Simulation summary

[r²SCAN] GaP in F-43m, in tension along [111], other stresses relaxed: shortest Ga–P bond length at peak stress among bonds present in the unstrained crystal = 2.38 angstrom, d_max(Ga–P) at peak stress over pairs that are neighbors at zero strain = 2.71 angstrom